Computed values

formula & space group & system & method & remark & surface energy [J m⁻²] \\
\hline
In2NP & Pmc21 & (110) surface, 6.6 Å film & WC & doubtful: it includes the strain energy of another functional's geometry & 0.7 \\
hexagonal CoFe(11-20) slab & P-6m2, no. 187 & 5.0 Å film & PET-OMat-S (machine-learned potential) & not the ground state & 2.3 \\
PdNiSi2 & Pmm2 & (110) surface, 9.1 Å film & r2SCAN meta-GGA & - & 0.8 \\
trigonal InGaPAs(11-20) slab & P3m1, no. 156 & 8.1 Å film & DFT (PBEsol) & - & 0.5 \\